Computed values

[DFT (r2SCAN)] ZnCdGe₂P₄ [I4̄, #82], self-trapped electron (remark: no self-trapped carrier was found): E_trap = 0.00 eV
[DFT (r2SCAN)] Sr3MgGeN4 [Pnna], neutral Sr vacancy, site 8e at 0.11 0.15 0.41, Sr-rich: ΔEf = 4.8 eV
[hybrid DFT (HSE06)] NbInSr₂O₆ [P2₁/c, #14], (010) surface plane, O-terminated, with O beneath, from the bulk band edges: EA = 2.4 eV
[r²SCAN+rVV10 with HSE06 band edges] Al₂Mg₂S₅ [P3̄m1, #164], aluminum vacancy (V_Al), optimal growth conditions for forming the defect (remark: further charges may be stable): formation energy with the Fermi level at midgap = 1.29 eV
[r²SCAN with HSE06 band edges] In₂CaO₄ [Fd3̄m, #227], oxygen vacancy (V_O) (remark: further charges may be stable): number of unpaired electrons per defect of charge +2 = 0.00, number of unpaired electrons per defect of charge +1 = 1, number of unpaired electrons per defect of charge 0 = 0.00
[DFT (r2SCAN)] t-AlF₃, self-trapped hole: E_trap = 1.93 eV, energy level above the valence band maximum = 4.48 eV, lattice distortion energy = 2.55 eV, hopping barrier = 1.06 eV
[r²SCAN with HSE06 band edges] TbSF [P4/nmm], S on F's site: number of unpaired electrons per defect of charge +1 = 0.00, number of unpaired electrons per defect of charge 0 = 1, number of unpaired electrons per defect of charge -1 = 0.00
[DFT (r2SCAN)] MgIn2Sn [P4mm], (100) surface, ending in MgIn over InSn and, on the other side, ending in InSn over MgIn: average surface energy = 0.49 J m⁻², mean direction-averaged surface stress (tensile positive) = 0.5 N/m
[DFT (r2SCAN)] Hf₂GdLaO₇ [Imma, #74], neutral lanthanum vacancy (V_La), in the lanthanum-rich limit: ΔEf = 12.7 eV
[r²SCAN+rVV10] Na₃GeTe₃ [P2₁/c, #14], (010) surface plane, Na-terminated, with Te and Na beneath, from the bulk band edges: EA = 2.9 eV
[r²SCAN+rVV10] Ag₂BaTe₂ [Pnma, #62], (001) surface plane, Te-terminated, with Ag beneath: filled surface-state level above Ev = 0.52 eV, mean in-plane tensile surface stress = -0.1 N/m
[r²SCAN+rVV10 with HSE06 band edges] Pd(IO3)2 [Pbca], interstitial H: (+/-) level relative to the valence band maximum = 1.91 eV, (+/-) level's depth below the conduction band minimum = 0.94 eV
[hybrid DFT (HSE06)] GeTe₂ [I4̄2d, #122], (100) surface plane, terminated by a half-occupied layer of Ge, with 2 Te beneath, from the bulk band edges: EA = 4.3 eV
[r²SCAN with HSE06 band edges] Li₆HoB₃O₉ [P2₁/c, #14], silicon-on-boron substitution (Si_B), 4e position (0.06, 0.62, 0.69), grown under conditions most conducive to this defect: formation energy with the Fermi level at midgap = 1.01 eV
[DFT (r2SCAN)] BaGe [Cmcm, #63], (010) surface plane, Ba-terminated, with Ge beneath: surface formation energy = 0.3 J m⁻²
[hybrid DFT (HSE06)] PdSe₂O₅ [C2/c, #15], nitrogen-on-oxygen substitution (N_O), 8f (0.13, 0.23, 0.51): (0/-) level relative to the valence band maximum = 1.47 eV, (0/-) level's depth below the conduction band minimum = 1.39 eV